SnAsO4F (#12)
functional: SevenNet-0 (machine-learned potential)
lowest optical phonon at the zone centre (negative if imaginary): -79.10 cm⁻¹

SnCu3Pt4 (#139)
functional: MACE-MPA-0 (machine-learned potential)
lowest optical phonon at the zone centre (negative if imaginary): 68.89 cm⁻¹

W2Ta3Si3 (#44)
functional: PET-OMat-S (machine-learned potential)
lowest optical phonon at the zone centre (negative if imaginary): 41.52 cm⁻¹

FeNbAs (#189)
functional: r2SCAN
remark: not the ground state; doubtful: it relaxed to a cell whose proportions differ from the given one's by over 8%
lowest optical phonon at the zone centre (negative if imaginary): 96.29 cm⁻¹

AlCoRuTi (#47)
functional: LDA
lowest optical phonon at the zone centre (negative if imaginary): 202.4 cm⁻¹

SnAgZr (#139)
functional: MACE-MPA-0 (machine-learned potential)
lowest optical phonon at the zone centre (negative if imaginary): 66.38 cm⁻¹

Ni3Co4Ag (#156)
functional: PBEsol
lowest optical phonon at the zone centre (negative if imaginary): 48.75 cm⁻¹

SnH3BCl5NSi (#11)
functional: MACE-MPA-0+D3(BJ) (machine-learned potential)
lowest optical phonon at the zone centre (negative if imaginary): 26.49 cm⁻¹

UAl3 (Pm-3m), +0.75% uniaxial strain along [001]
functional: SevenNet-0 (machine-learned potential)
remark: not the ground state
lowest optical phonon at the zone centre (negative if imaginary): 122.8 cm⁻¹

Al2Ga3Ti3 (#47)
functional: PET-OMAD-S (machine-learned potential)
lowest optical phonon at the zone centre (negative if imaginary): 108.7 cm⁻¹

NbSiC2 (#156)
functional: SevenNet-l3i5 (machine-learned potential)
lowest optical phonon at the zone centre (negative if imaginary): 39.24 cm⁻¹

Pt4V3 (#139)
functional: PET-OMAD-S (machine-learned potential)
lowest optical phonon at the zone centre (negative if imaginary): 65.55 cm⁻¹